Computed values

Crystal  System  Method  Remark  Isotropic ²⁷Al hyperfine coupling a [MHz]  Axial ²⁷Al hyperfine coupling b (A∥ = a + 2b) [MHz]
w-aluminum nitride  Sc substituting for Al paired with a N interstitial, charge 0, spin 1/2, about Cs symmetry, nucleus: Al with 4 N at 1.81 to 1.87 Å, 1.81 Å from the atom with the most spin, mean of 2 alike  PBEsol on HSE06 geometries  the isotropic part lacks core polarization  46.7  6.27
corundum (alumina)  Cl substituting for O paired with F substituting for O, charge -1, spin 1/2, about C1 symmetry, nucleus: Al with 5 O at 1.83 to 2.14 Å, 2.48 Å from the atom with the most spin  DD-PBE0 on HSE06 geometries  this charge is never the stable one; the isotropic part lacks core polarization  417  17.2